Formula & Space group & Theory & Remark & Energy of mixing from Cs2SnI6 and Rb2SnI6 in the Fm-3m structure [meV/atom] \\
\hline
CsRbSnI6 & F-43m & PET-OMat-S (machine-learned potential) & doubtful: the cell and its end members may not have kept one structure & 0.492 \\